Computed values

compound, symmetry, method, result
NdOsH5, "Cmcm, #63", DFT-r2SCAN, density of states effective mass for electrons 3.1 m_e; CB effective density of states at 300 K 1.4e+20 per cm³; splitting between the lowest and second-lowest conduction bands 0.58 eV; effective hole mass 1.4 m_e; density of states effective mass of holes 5.0 m_e; Nv at 300 K 2.8e+20 per cm³
Li2YScSe4, "P2/m, #10", DFT-r2SCAN, density of states effective mass for electrons 0.98 m_e; CB effective density of states at 300 K 2.4e+19 per cm³; splitting between the lowest and second-lowest conduction bands 0.06 eV; effective hole mass 0.80 m_e; density of states effective mass of holes 2.5 m_e; Nv at 300 K 9.9e+19 per cm³
NaHAt, "P-1, #2", r2SCAN+rVV10, density of states effective mass for electrons 0.57 m_e; CB effective density of states at 300 K 1.1e+19 per cm³; splitting between the lowest and second-lowest conduction bands 0.63 eV; effective hole mass 1.2 m_e; density of states effective mass of holes 1.5 m_e; Nv at 300 K 4.4e+19 per cm³
Ag6BrCl5, "P3m1, #156", r2SCAN+rVV10, density of states effective mass for electrons 0.30 m_e; CB effective density of states at 300 K 4.1e+18 per cm³; splitting between the lowest and second-lowest conduction bands 0.64 eV; effective hole mass 1.2 m_e; density of states effective mass of holes 2.8 m_e; Nv at 300 K 1.2e+20 per cm³
In3HfF9, "Cc, #9", DFT-r2SCAN, density of states effective mass for electrons 4.9 m_e; CB effective density of states at 300 K 2.7e+20 per cm³; splitting between the lowest and second-lowest conduction bands 0.16 eV; effective hole mass 2.5 m_e; density of states effective mass of holes 7.0 m_e; Nv at 300 K 4.6e+20 per cm³
Cs2Mg2BiSb, "P4mm, #99", r2SCAN+rVV10, density of states effective mass for electrons 0.39 m_e; CB effective density of states at 300 K 6e+18 per cm³; splitting between the lowest and second-lowest conduction bands 0.38 eV; effective hole mass 0.56 m_e; density of states effective mass of holes 1.5 m_e; Nv at 300 K 4.7e+19 per cm³
SrCeO2Br, "Cmc21, #36", r2SCAN+U, density of states effective mass for electrons 0.38 m_e; CB effective density of states at 300 K 6e+18 per cm³; energy distance to the next-lowest conduction band with the same spin orientation 0.67 eV; separation between Ec↑ and Ec↓ 0.09 eV; density of states effective mass of holes 26 m_e; Nv at 300 K 3.4e+21 per cm³
C10H6B2N4F4, "C2/m, #12", r2SCAN+rVV10, density of states effective mass for electrons 4.8 m_e; CB effective density of states at 300 K 2.6e+20 per cm³; splitting between the lowest and second-lowest conduction bands 0.40 eV; effective hole mass 3.2 m_e; density of states effective mass of holes 15 m_e; Nv at 300 K 1.4e+21 per cm³
C8H20N22O6, "P-1, #2", r2SCAN+rVV10, density of states effective mass for electrons 11 m_e; CB effective density of states at 300 K 9.7e+20 per cm³; splitting between the lowest and second-lowest conduction bands 0.04 eV; effective hole mass 4.0 m_e; density of states effective mass of holes 7.8 m_e; Nv at 300 K 5.5e+20 per cm³
Zn4B2O7, C2, DFT-r2SCAN, density of states effective mass for electrons 0.48 m_e; CB effective density of states at 300 K 8.3e+18 per cm³; splitting between the lowest and second-lowest conduction bands 1.72 eV; effective hole mass 8.1 m_e; density of states effective mass of holes 6.0 m_e; Nv at 300 K 3.7e+20 per cm³
Na3YNp2S6, C2/m, DFT-r2SCAN, density of states effective mass for electrons 0.72 m_e; CB effective density of states at 300 K 1.5e+19 per cm³; energy distance to the next-lowest conduction band with the same spin orientation 0.46 eV; separation between Ec↑ and Ec↓ 0.41 eV; effective hole mass 1.4 m_e; density of states effective mass of holes 1.9 m_e
Mg2GeTe4, "Pnma, #62", r2SCAN+rVV10, density of states effective mass for electrons 0.56 m_e; CB effective density of states at 300 K 1e+19 per cm³; splitting between the lowest and second-lowest conduction bands 0.37 eV; effective hole mass 1.0 m_e; density of states effective mass of holes 1.4 m_e; Nv at 300 K 4.1e+19 per cm³
Mg2InVN4, Pmn21, DFT-r2SCAN, density of states effective mass for electrons 9.8 m_e; CB effective density of states at 300 K 7.7e+20 per cm³; splitting between the lowest and second-lowest conduction bands 0.00 eV; effective hole mass 1.9 m_e; density of states effective mass of holes 2.9 m_e; Nv at 300 K 1.3e+20 per cm³
Li3ScF6, "P-3c1, #165", DFT-r2SCAN, density of states effective mass for electrons 13 m_e; CB effective density of states at 300 K 1.1e+21 per cm³; splitting between the lowest and second-lowest conduction bands 0.00 eV; effective hole mass 14 m_e; density of states effective mass of holes 13 m_e; Nv at 300 K 1.2e+21 per cm³
Rb2PdBi2, "Cmcm, #63", r2SCAN+rVV10, density of states effective mass for electrons 0.79 m_e; CB effective density of states at 300 K 1.8e+19 per cm³; splitting between the lowest and second-lowest conduction bands 0.23 eV; effective hole mass 1.3 m_e; density of states effective mass of holes 3.0 m_e; Nv at 300 K 1.3e+20 per cm³
C9H10N4O2S, "P-1, #2", r2SCAN+rVV10, density of states effective mass for electrons 11 m_e; CB effective density of states at 300 K 8.8e+20 per cm³; splitting between the lowest and second-lowest conduction bands 0.10 eV; effective hole mass 3.5 m_e; density of states effective mass of holes 4.8 m_e; Nv at 300 K 2.6e+20 per cm³